Simulation summary

Within r²SCAN, dissolved Cd in NbC (space group Fm-3m) (rich limits set by the pure elements or spontaneous vacancies, ignoring other compounds) (remark: not checked against measurements; this route is in doubt) is found to have an equilibrium interstitial diffusion activation energy Q in the Nb-rich limit, measured from its lowest-energy site of 9.49 eV and an equilibrium interstitial diffusion activation energy Q in the C-rich limit, measured from its lowest-energy site of 9.55 eV.
Fe dissolved in NbSi2 (space group P6222) (rich limits set by the pure elements or spontaneous vacancies, ignoring other compounds) was studied in r²SCAN (remark: not checked against measurements), where its equilibrium interstitial diffusion activation energy Q in the Nb-rich limit, measured from its lowest-energy site equals 3.26 eV and its equilibrium interstitial diffusion activation energy Q in the Si-rich limit, measured from its lowest-energy site equals 3.13 eV.
Within PBEsol on r²SCAN geometries, dissolved Ge in Ta2N (space group P-31m) (rich limits set by the pure elements or spontaneous vacancies, ignoring other compounds) (remark: not checked against measurements; a lower, disordered structure isn't counted; this route is in doubt) is found to have an equilibrium interstitial diffusion activation energy Q in the Ta-rich limit, measured from its lowest-energy site of 3.87 eV and an equilibrium interstitial diffusion activation energy Q in the N-rich limit, measured from its lowest-energy site of 5.37 eV.
V dissolved in MoC (space group P-6m2) (rich limits set by the pure elements or spontaneous vacancies, ignoring other compounds) was studied in RPBE on r²SCAN geometries (remark: not checked against measurements), where its equilibrium interstitial diffusion activation energy Q in the Mo-rich limit, measured from its lowest-energy site equals 7.88 eV and its equilibrium interstitial diffusion activation energy Q in the C-rich limit, measured from its lowest-energy site equals 8.25 eV.
Dissolved Be in Ni2Si (space group Pnma) (rich limits set by the pure elements or spontaneous vacancies, ignoring other compounds) was studied in RPBE on r²SCAN geometries (remark: not checked against measurements), where its equilibrium interstitial diffusion activation energy Q in the Ni-rich limit, measured from its lowest-energy site equals 3.70 eV and its equilibrium interstitial diffusion activation energy Q in the Si-rich limit, measured from its lowest-energy site equals 2.44 eV.
Within RPBE on r²SCAN geometries, Cu dissolved in IrSi (space group Pnma) (rich limits set by the pure elements or spontaneous vacancies, ignoring other compounds) (remark: not checked against measurements) is found to have an equilibrium interstitial diffusion activation energy Q in the Ir-rich limit, measured from its lowest-energy site of 1.89 eV and an equilibrium interstitial diffusion activation energy Q in the Si-rich limit, measured from its lowest-energy site of 3.22 eV.
Dissolved Mg in TiSi2 (space group Cmcm) (rich limits set by the pure elements or spontaneous vacancies, ignoring other compounds) was studied in r²SCAN (remark: not checked against measurements), where its equilibrium interstitial diffusion activation energy Q in the Ti-rich limit, measured from its lowest-energy site equals 6.13 eV and its equilibrium interstitial diffusion activation energy Q in the Si-rich limit, measured from its lowest-energy site equals 5.42 eV.
V dissolved in Nb4N3 (space group I4/mmm) (rich limits set by the pure elements or spontaneous vacancies, ignoring other compounds) was studied in r²SCAN (remark: not checked against measurements), where its equilibrium interstitial diffusion activation energy Q in the Nb-rich limit, measured from its lowest-energy site equals 7.70 eV and its equilibrium interstitial diffusion activation energy Q in the N-rich limit, measured from its lowest-energy site equals 9.32 eV.
Pd dissolved in TaN (space group P-6m2) (rich limits set by the pure elements or spontaneous vacancies, ignoring other compounds) was studied in optB86b-vdW on r²SCAN geometries (remark: not checked against measurements), where its equilibrium interstitial diffusion activation energy Q in the Ta-rich limit, measured from its lowest-energy site equals 10.05 eV and its equilibrium interstitial diffusion activation energy Q in the N-rich limit, measured from its lowest-energy site equals 12.71 eV.
Sn dissolved in WC (space group P-6m2) (rich limits set by the pure elements or spontaneous vacancies, ignoring other compounds) was studied in PBEsol on r²SCAN geometries (remark: not checked against measurements), where its equilibrium interstitial diffusion activation energy Q in the W-rich limit, measured from its lowest-energy site equals 10.44 eV and its equilibrium interstitial diffusion activation energy Q in the C-rich limit, measured from its lowest-energy site equals 10.94 eV.
Within PBEsol on r²SCAN geometries, Nb dissolved in RuSi (space group Pm-3m) (rich limits set by the pure elements or spontaneous vacancies, ignoring other compounds) (remark: not checked against measurements; this route is in doubt) is found to have an equilibrium interstitial diffusion activation energy Q in the Ru-rich limit, measured from its lowest-energy site of 9.02 eV and an equilibrium interstitial diffusion activation energy Q in the Si-rich limit, measured from its lowest-energy site of 9.47 eV.
Ge dissolved in Ta4N5 (space group I4/m) (rich limits set by the pure elements or spontaneous vacancies, ignoring other compounds) was studied in PBEsol on r²SCAN geometries (remark: not checked against measurements; this route is in doubt), where its equilibrium interstitial diffusion activation energy Q in the Ta-rich limit, measured from its lowest-energy site equals 5.14 eV and its equilibrium interstitial diffusion activation energy Q in the N-rich limit, measured from its lowest-energy site equals 6.55 eV.